Computed values

1. ZrTiO4 [I-4m2], In substituting for Ti, 1 in 5: PBE net spin magnetisation per cell 0.999 μ_B, max. atomic spin moment m_s 0.164 μ_B